compound & case & functional & result \\
\hline
pre-reaction complex of the gas-phase reaction CH₃CH₂OH + Si(O)(OSiH₃)₃ → CH₂CH₂OH + Si(OH)(OSiH₃)₃ & doublet; second reactant: a molecular model of a non-bridging oxygen, which is an Si-O radical; surface modeled: silica & ωB97X-D3(BJ) & entropy difference ΔS vs. free reactants (298 K, 1 bar) -194.9 J/(mol K); sum of Hirshfeld charges on the atoms of the first reactant 0.19 e; net spin population on the first reactant fragment 0.09 \\
intermediate of the gas-phase ligand exchange Al(N(CH3)2)3 + AlH3 → AlH(N(CH3)2)2 + AlH2(N(CH3)2) & singlet state, old and new bonds both present & ωB97X-D3(BJ) & entropy difference ΔS vs. free reactants (298 K, 1 bar) -147.4 J/(mol K); length of the additional Al–Al bond between the two reactants 2.67 Å; Al-Al Mayer index, additional bond between the reaction partners 0.22; sum of Hirshfeld charges on the atoms of the first reactant 0.07 e \\